DFT results

ZnCd2Mg2Te5 [Cm], neutral Te-site vacancy (next to 1 Cd, 2 Mg and 1 Zn), 30-atom supercell; r2SCAN; mean outward relaxation of the nearest neighbours around the defect: -0.242 Å; max. displacement of host atoms: 1.242 Å
NbZrCN [P4/mmm], neutral N-site vacancy, 32-atom supercell; r2SCAN; mean outward relaxation of the nearest neighbours around the defect: 0.052 Å; max. displacement of host atoms: 0.071 Å
LiMg7 [P-6m2], neutral Mg vacancy (site 2 of 3), under +0.5% of biaxial strain in the (0001) plane, 48-atom cell; PBEsol; mean outward relaxation of the nearest neighbours around the defect: -0.031 Å; max. displacement of host atoms: 0.058 Å
Ga4SbAs3 [P-43m], neutral As-on-Sb antisite, 32-atom supercell; PBE; mean outward relaxation of the nearest neighbours around the defect: -0.121 Å; max. displacement of host atoms: 0.121 Å
Nb2OC [Imm2], neutral O-site vacancy, 36-atom supercell; PBEsol; mean outward relaxation of the nearest neighbours around the defect: 0.003 Å; max. displacement of host atoms: 0.022 Å
Zn4RbAs3 [P4/mmm], neutral As-site vacancy (8-fold site), 32-atom supercell; PBEsol; mean outward relaxation of the nearest neighbours around the defect: -0.251 Å; max. displacement of host atoms: 0.270 Å
AlGaIn2O6 [Cm], neutral Al-on-In antisite (7-fold site), 30-atom supercell; PBEsol; mean outward relaxation of the nearest neighbours around the defect: -0.118 Å; max. displacement of host atoms: 0.254 Å
TiPtS4 [P-3m1], neutral Ti-on-S antisite (next to 3 Ti), 24-atom cell; PBE+D3(BJ); mean outward relaxation of the nearest neighbours around the defect: 0.049 Å; max. displacement of host atoms: 0.102 Å
TaSiC2 [P3m1], neutral C-site vacancy (site 2 of 6), 36-atom supercell; PBEsol; mean outward relaxation of the nearest neighbours around the defect: -0.196 Å; max. displacement of host atoms: 0.248 Å
beta-Sn3N4, neutral N-site vacancy (site 1 of 2), 28-atom supercell; PBEsol; mean outward relaxation of the nearest neighbours around the defect: -0.130 Å; max. displacement of host atoms: 0.233 Å
Ge2N2O [Cm], neutral N vacancy, 30-atom cell; PBE; mean outward relaxation of the nearest neighbours around the defect: -0.096 Å; max. displacement of host atoms: 0.270 Å
Ga3In3P2Sb4 [P2], neutral P-site vacancy (site 1 of 2), 24-atom supercell; PBE; mean outward relaxation of the nearest neighbours around the defect: 0.204 Å; max. displacement of host atoms: 0.820 Å
Nb3TaAsP3 [Cm], neutral P-site vacancy (site 3 of 3), 24-atom supercell; r2SCAN; mean outward relaxation of the nearest neighbours around the defect: 0.024 Å; max. displacement of host atoms: 0.051 Å
In8TeSSe6 [Cm], neutral Se-site vacancy (site 2 of 6), 32-atom supercell; PBE+D3(BJ); mean outward relaxation of the nearest neighbours around the defect: -0.269 Å; max. displacement of host atoms: 0.299 Å
cubic ReO3, neutral Re-site vacancy, 32-atom supercell; r2SCAN; mean outward relaxation of the nearest neighbours around the defect: 0.111 Å; max. displacement of host atoms: 0.111 Å
B12P6As3BiSb2 [Pm], neutral B-site vacancy (site 7 of 9), 24-atom supercell; r2SCAN; mean outward relaxation of the nearest neighbours around the defect: -0.024 Å; max. displacement of host atoms: 0.234 Å